{"formula": "AlSn2Y5", "sg": "I4/mcm, #140", "xc": "DFT-r2SCAN", "Al-site Vzz [×10²¹ V/m²]": -0.05, "EFG asymmetry (Al)": 0.00, "magnitude of CQ(Al) [MHz]": 0.171, "highest-frequency Al NQR line [MHz]": 0.051}
{"formula": "Al4Ir2LaRu", "sg": "R-3m, #166", "case": "193Ir Mössbauer spectrum", "xc": "DFT-r2SCAN", "Mössbauer quadrupole splitting of iridium [mm/s]": -0.38, "Ir-site Vzz [×10²¹ V/m²]": -2.46, "EFG asymmetry (Ir)": 0.00}
{"formula": "Aurivillius-phase Bi2O9W2", "sg": "Pbcn, #60", "case": "tungsten-on-bismuth antisite defect", "xc": "r2SCAN with HSE06 band edges", "remark": "further charges may be stable", "(3+/2+) defect level above the top of the valence band [eV]": 2.72, "(3+/2+) defect level below the bottom of the conduction band [eV]": 0.85}
{"formula": "FeRuTe4", "sg": "P2/m, #10", "xc": "HSE06 + SOC", "Seebeck coefficient at zero doping and T = 600 K [μV K⁻¹]": 260, "Seebeck coefficient at zero doping and T = 900 K [μV K⁻¹]": 182}
{"formula": "NiRh14Ir", "sg": "Amm2", "case": "193Ir Mössbauer spectrum", "xc": "DFT-r2SCAN", "Mössbauer quadrupole splitting of iridium [mm/s]": -0.16}
{"formula": "Sr6ZnIr2O12", "sg": "C2/m", "xc": "DFT-r2SCAN", "calculated energy gap including spin-orbit interaction [eV]": 0.16}
{"formula": "P63/mmc NiSb(0001) on P3221 CaIr2P2(0001)", "xc": "r2SCAN+rVV10 with HSE06 band edges", "remark": "this method failed a lab check: a barrier's change between two metals on one substrate", "electron barrier height [eV]": 0.40}
{"formula": "C14H20AuNS", "sg": "P-1, #2", "xc": "r2SCAN+rVV10", "N-site Vzz [×10²¹ V/m²]": 0.69, "EFG asymmetry (N)": 0.19, "magnitude of CQ(N) [MHz]": 0.342, "Au-site Vzz [×10²¹ V/m²]": -76.4, "EFG asymmetry (Au)": 0.15}
{"formula": "Au6Ba12Pd", "sg": "R-3, #148", "xc": "DFT-r2SCAN", "Au-site Vzz [×10²¹ V/m²]": -14.7, "EFG asymmetry (Au)": 0.55}
{"formula": "As2Au3Cs2K", "sg": "R-3m, #166", "case": "197Au Mössbauer spectrum", "xc": "r2SCAN+rVV10", "Mössbauer quadrupole splitting of gold [mm/s]": -5.40, "Au-site Vzz [×10²¹ V/m²]": -50.7, "EFG asymmetry (Au)": 0.17}
{"formula": "BaZrP", "sg": "P4/nmm", "xc": "r2SCAN+rVV10", "magnetic moment per atom [Bohr magnetons per atom]": 0.00}
{"formula": "Cr5Ir", "sg": "Cmmm, #65", "xc": "DFT-r2SCAN", "Ir-site Vzz [×10²¹ V/m²]": 10.4, "EFG asymmetry (Ir)": 0.30, "magnitude of CQ(Ir) [MHz]": 205, "highest-frequency Ir NQR line [MHz]": 104}
{"formula": "FOY", "sg": "P21/c, #14", "case": "interstitial fluorine, growth conditions giving the lowest defect formation energy", "xc": "r2SCAN with HSE06 band edges", "remark": "further charges may be stable", "energy of defect formation with the Fermi level at the gap centre [eV]": -0.12}
{"formula": "In2O3", "sg": "Pnma, #62", "case": "p-type transport", "xc": "r2SCAN + SOC", "remark": "The undoped crystal's own electrons and holes change the coefficient by 10 μV/K or more up to 10¹⁸ per cm³ at 600 K and up to 10¹⁹ at 900 K, and the second set's often at heavier doping and lower temperature too. Those values, of which some even have their sign reversed, hang on the gap, and on giving electrons and holes the same relaxation time. r2SCAN usually makes a gap too narrow. HSE06 gives these bands a gap of 1.68 eV", "peak thermoelectric power factor per relaxation time at 900 K [×10¹⁰ W/(m K² s)]": 26}
{"formula": "IrPd5Zr6", "sg": "Immm, #71", "xc": "DFT-r2SCAN", "Ir-site Vzz [×10²¹ V/m²]": 3.35, "EFG asymmetry (Ir)": 0.31, "magnitude of CQ(Ir) [MHz]": 66.0, "highest-frequency Ir NQR line [MHz]": 33.5}
{"formula": "cubic ZnSe (100) with a tetragonal AlInP2 (001) [zincblende (100)] overlayer, lattice match 2", "xc": "DFT-HSE06", "remark": "not checked against measurements", "valence band discontinuity ΔEv (positive if higher in AlInP2) [eV]": -0.03}
{"formula": "GaPd6Ta", "sg": "P4/mmm, #123", "xc": "DFT-r2SCAN", "spectral extent of optical hyperbolicity [eV]": 0.00}
{"formula": "A15 IrTi3", "case": "2p core orbital of titanium, reference: titanium, in space group 194", "xc": "DFT-r2SCAN", "XPS binding energy shift [eV]": -0.25, "final-state part of the XPS binding energy shift [eV]": 0.26}
{"formula": "Au2Bi4Sr", "sg": "Cmmm, #65", "xc": "r2SCAN+rVV10", "Au-site Vzz [×10²¹ V/m²]": -14.4, "EFG asymmetry (Au)": 0.02}
{"formula": "IrLa4Sn", "sg": "C2/c, #15", "xc": "DFT-r2SCAN", "Ir-site Vzz [×10²¹ V/m²]": 27.3, "EFG asymmetry (Ir)": 0.69, "magnitude of CQ(Ir) [MHz]": 539, "highest-frequency Ir NQR line [MHz]": 290}
{"formula": "CoIrZr2", "sg": "Amm2, #38", "xc": "r2SCAN + SOC", "Co orbital moment for magnetization along the b axis [μB]": 0.066, "Ir orbital moment for magnetization along the b axis [μB]": 0.008}
{"formula": "Cu2Ni5Pt2", "sg": "C2/m, #12", "xc": "r2SCAN + SOC", "magnetocrystalline anisotropy constant [MJ/m³]": 1.04, "magnetocrystalline anisotropy (MCA) [meV per magnetic atom]": 0.14, "anisotropy field [T]": 5.6, "hardness parameter κ": 2.47, "theoretical (BH)_max [kJ/m³]": 43}
{"formula": "Mg4Se3Te", "sg": "R3m, #160", "case": "interstitial tellurium", "xc": "r2SCAN+rVV10 with HSE06 band edges", "remark": "further charges may be stable", "ZPL (h⁺ capture at q = -2) [eV]": 1.46}
{"formula": "TiZn4Zr3", "sg": "P4/mmm, #123", "xc": "DFT-r2SCAN", "remark": "The state that began with all its spins parallel has lost its moments, and lies 1.2 meV per spin above this order in r2SCAN, which is far less than parallel spins do in the model. So its spins don't follow the model, and none of these values can be relied on", "TN [K]": 31, "T_ord (mean field) [K]": 62, "paramagnetic Curie temperature θp [K]": -102}